First-principles data

According to ωB97M(2) with measured sublimation enthalpies, the reaction Pt(acac)2(g) + 6 N2H4(g) → Pt(s) + 6 HCN(g) + 4 CO(g) + 7 H2(g) + 6 NH3(g) (acac: acetylacetonate) (remark: the same calculation in ωB97M-V missed its lab check) has a reaction enthalpy at 298 K of 1.54 eV.

At the ωB97M(2) with measured sublimation enthalpies level, the reaction WO2Cl2(g) + CH3OH(g) → W(s) + CO2(g) + 2 HCl(g) + H2O(g) (remark: the same calculation in ωB97M-V missed its lab check) shows a reaction enthalpy at 298 K of 1.32 eV.

At the CCSD(T) with measured sublimation enthalpies level, the reaction Ni(Me-amd)2(g) + 8 O3(g) → Ni(s) + 4 CO2(g) + 4 HCN(g) + 7 H2(g) + 8 O2(g) (Me-amd: N,N'-dimethylacetamidinate) shows a reaction enthalpy at 298 K of -24.45 eV.

At the CCSD(T) with measured sublimation enthalpies level, the reaction Mo(CH2CHCH2)Cp(CO)2(g) + 7 H2(g) → Mo(s) + CH2CCH2(g) + 2 CO(g) + 5 CH4(g) shows a reaction enthalpy at 298 K of -2.86 eV.

At the ωB97M-V with measured sublimation enthalpies and rev-vdW-DF2's formation energy of the solid level, the reaction 2 Ni(iPr-dad)2(g) + 3 Al(C2H5)3(g) → Ni2Al3(s) + 8 CH3CCH(g) + 9 C2H4(g) + 8 HCN(g) + 33/2 H2(g) (iPr-dad: 1,4-diisopropyl-1,4-diazabutadiene) (remark: this method missed its lab check) shows a reaction enthalpy at 298 K of 31.45 eV.